Calculated properties

* LaAgAl$_{3}$ (I-4m2): r2SCAN ω$_{p}$ 4.04 eV, RMS Fermi velocity 6.74 ×10⁵ m/s, λ × ρ$_{0}$ 21.7 ×10⁻¹⁶ Ω m², minimum plasma frequency 3.32 eV, largest principal plasma frequency 4.35 eV, ρλ product along the best axis 20.3 ×10⁻¹⁶ Ω m²
* SrPt2Si2 (P4/nmm): r2SCAN shortest Pt–Si distance 2.47 Å, shortest Sr–Si distance 3.25 Å
* Ba$_{2}$Ag$_{5}$Au$_{3}$ (Ibam): r2SCAN shortest Ag–Au distance 2.74 Å, distance between nearest silver atoms 2.77 Å, shortest Ba–Au distance 3.42 Å
* NbVMo3 (Cmcm): r2SCAN V quadrupolar coupling constant C$_{Q}$ (absolute value) 0.978 MHz, highest-frequency V NQR line 0.209 MHz
* BaFeO$_{4}$ (Pnma): r2SCAN+U density ρ 4.69 g/cm^3
* NiTiSnS$_{3}$ (P2$_{1}$/m): r2SCAN E$_{f}$ -0.87 eV atom⁻¹
* Sr3Th2UN6 (C2/m): r2SCAN V/N 17.5 Å³ per atom
* CaCuAu3 (I4mm): r2SCAN reflectivity at 450 nm 50 %, reflectivity at 550 nm 55 %, reflectivity at 633 nm 59 %, reflectivity at 650 nm 58 %
* NaSn2(PO4)3 (R-3): r2SCAN average Bader volume per Na atom 9.9 Å³, average Bader volume per Sn atom 9.4 Å³, average Bader volume per P atom 2.7 Å³, average Bader volume per O atom 16.6 Å³
* At$_{2}$Br (C2): r2SCAN+rVV10 electron DOS effective mass 2.1 m₀, effective density of states in the conduction band at 300 K 7.5e+19 per cm³, energy difference between the first and second conduction bands 0.67 eV, hole effective mass m$_{p}$* 1.5 m₀, hole density-of-states effective mass 1.6 m₀, effective density of states for holes at T = 300 K 4.9e+19 per cm³
* K2ZrF6 (C2/c): r2SCAN slope of E$_{g}$ versus pressure 11.3 meV/GPa, computed band gap volume deformation potential -0.52 eV, computed volume deformation potential of the minimum direct band gap -0.55 eV, B 46.3 GPa
* SrAg$_{6}$Zn$_{2}$ (P4/mmm): r2SCAN electric field gradient (EFG) V$_{zz}$ at strontium nuclei 0.15 ×10²¹ V/m², EFG asymmetry parameter η at the Sr site 0.00, Sr quadrupolar coupling constant C$_{Q}$ (absolute value) 1.12 MHz, highest-frequency Sr NQR line 0.186 MHz, electric field gradient (EFG) V$_{zz}$ at zinc nuclei -3.45 ×10²¹ V/m², EFG asymmetry parameter η at the Zn site 0.00
* La6CoSn2S14 (P3): r2SCAN magnetic moment on the cobalt atom 2.51 Bohr magnetons
* Rb$_{2}$TlCd$_{2}$F$_{7}$ (I4/mmm): r2SCAN 4d orbital population per Cd atom (occupied states) 9.9, centroid of the occupied Cd 4d PDOS (E$_{VBM}$ = 0) -5.10 eV, 2p orbital population per F atom (occupied states) 5.8, centroid of the occupied F 2p PDOS (E$_{VBM}$ = 0) -1.83 eV
* CaMnCuC (P4/nmm): r2SCAN wavelength at the reflectance minimum 700 nm, reflectance at the local minimum of the reflection spectrum 48 %
* Eu$_{2}$O$_{2}$S (P-3m1): r2SCAN S quadrupolar coupling constant C$_{Q}$ (absolute value) 5.62 MHz, highest-frequency S NQR line 2.81 MHz